At the PBE-D3(BJ) level, ATO-type SiO2 at 330 K and 4 bar shows an energy above the quartz form of 8.5 kJ/mol per T.